Calculated properties

c-boron nitride, Co replacing B, charge +1, spin 1/2, about Cs symmetry, nucleus: Co with 4 N at 1.74 to 1.75 Å, part of the defect and with the most spin
functional: PBEsol on HSE06 geometries
remark: not checked against measurements
CQ(⁵⁹Co): -108 MHz

Mo(NH3)(PF3)2* dissociation to Mo(PF3)2* + NH3* on β-Mo2N(001) (Mo/N termination)
functional: optB88-vdW//rev-vdW-DF2
remark: this method puts whole depositions too far uphill; the program warned about an electronic state
reaction energy at infinite separation of the adsorbed species: -0.21 eV

Mo(110) with 0.5 ML O in threefold hollows, (2×1), one impact of a neutral 25 eV Xe atom, incident along the normal, on a line that passes 0.97 Å from Mo 0.1 Å below the top and 1.70 Å from Mo at the top, slab at 0 K, depths below the host's highest atom, negative above it
functional: r2SCAN molecular dynamics
remark: one trajectory, not a mean
projectile KE after 61.2 fs: 3.72 eV
projectile KE after 103.1 fs: 0.25 eV
projectile KE after 187.1 fs: 1.20 eV
projectile KE after 268.1 fs: 1.91 eV
projectile KE after 340.1 fs: 2.10 eV
projectile KE after 412.1 fs: 1.90 eV

the aqueous conversion of [Cu(H2O2)(O2)(H2O)4]⁺ (octahedral, triplet, ligand bound by 1 O and 1 OH, protonated at O and coordinated O) to [Cu(H2O2)(O2)(H2O)3]⁺ (square pyramidal, triplet, ligand bound by 1 O and 1 OH, protonated at O and coordinated O), balanced by liquid water; ligand, in any protonation state: peroxide
functional: LC-ωPBE-D3(BJ)/SMD//B3LYP-D4 with no outer waters
remark: not checked against measurements; a ligand is largely a radical, so the oxidation state is only formal
standard-state Gibbs free energy change (25 °C): 0.7 kJ/mol

a-InGaZnO (In:Ga:Zn = 1:4:1), Ga atom (bonded to 4 O; 3.94 Å from the defect) at interstitial H (charge +1; as a hydroxyl; nearest metals Ga at 2.4 Å, In at 2.7 Å, Ga at 3.0 Å, Zn at 3.1 Å and Ga at 3.4 Å)
functional: HSE06 on r2SCAN geometries
remark: such values missed their lab check; a learned potential made the glass
⁷¹Ga quadrupole coupling constant (C_Q): 17.8 MHz

C (carbon) (Fd-3m), substitutional Nb, charge -1, spin 1, about Td symmetry, nucleus: C with 4 C at 1.53 to 1.55 Å, 4.38 Å from the atom with the most spin, mean of 12 alike
functional: r2SCAN on HSE06 geometries
remark: in a test radical the isotropic part was over 25% off the all-electron value
¹³C isotropic hyperfine parameter a_iso: 2.59 MHz
dipolar ¹³C hyperfine coupling constant T (A∥ = a_iso + 2T): 0.22 MHz

hydroxylated anatase TiO2(001) slab with 4.7 terminally bound OH per nm² of surface, surface Ti atom (bonded to 5 O, and to Cl of the adsorbate; 1.6 Å below the adsorbate-free surface's top heavy atom; one of 2 alike) beside intact adsorbed SiCl4, coverage 0.78 per nm²
functional: PBEsol ΔSCF on r2SCAN+rVV10 geometries
remark: its lab check passed, but had no case like this; the real surface's full reconstruction is left out; its calibration, in a metal, may not carry over; less sure for a transition metal in a compound
EB(Ti 2p3/2) (adsorbate-free surface E_vac = 0, calibrated to one experimental line): 462.98 eV

H at a subsurface interstitial site of Ru(10-11), 1.5 H atoms/nm², most stable site 2.15 to 4.3 Å deep
functional: rev-vdW-DF2
largest host-lattice atomic displacement u_max: 0.06 Å
elastic energy of the host crystal: 0.10 eV

a shorted capacitor of wurtzite Al0.67Sc0.33N (0001) between Pt(111) electrodes, 8 cation planes thick, ordered alloy with zigzag chains of the rarer cation, fcc Pt strained to fit the film, single domain, with 1/3 F added for each outermost cation at its top interface, polarized away from the top interface
functional: spin-polarized r2SCAN+rVV10 on geometries relaxed without spin
remark: not checked against measurements; an interface reacted; includes any change in the interface's reconstruction
energy change from the stoichiometric interface (relative to F2 at 0 K, uncorrected): -2.46 eV per F added

β-Si3N4(0001) with a mixed termination of 6.0 OH nm⁻² and 6.0 NH nm⁻², etch step (*N)2(*NH)SiF + HF(g) → (*N)2SiF2···*NH2 (HF adding across the Si-N back bond (to *NH), with a neighbouring group of the surface as the proton's relay), 1.50 nm² cell
functional: transition-state theory on HSE06-D3(BJ)//r2SCAN+rVV10 with a ωB97M-V cluster correction
remark: r2SCAN+rVV10 missed its lab check on barriers; the surface is metastable, as it has a lower form
common logarithm of the rate coefficient in s⁻¹ for crossing the barrier from the adsorbed state at 25 °C: -10.7
common logarithm of the rate coefficient in s⁻¹ for crossing the barrier from the adsorbed state at 250 °C: -1.0
common logarithm of the rate coefficient in s⁻¹ for crossing the barrier from the adsorbed state at 600 °C: 4.1

CH3C(CH2)C(CH3)CH3 on Al/Ru-terminated RuAl(110)
functional: r2SCAN+rVV10//rev-vdW-DF2
remark: the same calculation in rev-vdW-DF2 missed its lab check; the slab's lower magnetic state isn't used
formation energy relative to CH4(g) and H2(g): 3.76 eV

SiMe2(NMe2)2 adsorbed on bare In0.5Ga0.5As(110), coverage 0.69 per nm², intact
functional: HSE06-D3//r2SCAN+rVV10
remark: the same calculation in r2SCAN+rVV10 missed its lab check; the alloy is an ordered stand-in
adsorbate binding energy Eb (more negative = stronger binding): -1.34 eV

amorphous Ga-Zn mixed oxide with a molar Ga-to-Zn ratio of 1:1, Zn atom (bonded to 4 O; 3.90 Å from the defect) (the lower in coupling of 2 such) at an O vacancy (charge 0; the missing O was bonded to 1 Ga and 3 Zn; nearest metals Zn at 1.4 Å, Zn at 1.8 Å, Zn at 2.1 Å, Ga at 2.2 Å and Ga at 3.5 Å)
functional: r2SCAN
remark: such values missed their lab check; a learned potential made the glass
C_Q(⁶⁷Zn): 23.0 MHz
asymmetry parameter η of the electric field gradient tensor: 0.39

amorphous Ga2O3, O atom (bonded to 3 Ga at 1.86 to 1.90 Å) (the 3rd highest in coupling of 4 such), defect-free, quenched sample 7
functional: r2SCAN with semicore states
remark: such values missed their lab check; a learned potential made the glass
¹⁷O quadrupole coupling C_Q (eQV_zz/h): 5.96 MHz

pristine (10-10) face of GaN, ordered monolayer of the carboxylic acid C12H24O3 (R-COOH → RCOO* + H*, R = 11-hydroxyundecyl, H* on a surface anion), 3.04 molecules per nm², 1 per cell
functional: rev-vdW-DF2
remark: this kind of calculation missed its lab check
coating thickness t (highest atom of the surface before coating to highest atom of the monolayer, H ignored): 10.6 Å

(10-14) facet of CoCl2, reaction Co(OH)* + Cl* → Co vacancy + CoCl(OH)(g) at a top Co atom (originally bonded to 5 Cl), 1.49 nm² cell
functional: HSE06-D3(BJ)//r2SCAN+rVV10
remark: not checked against measurements
etch product desorption energy: 3.46 eV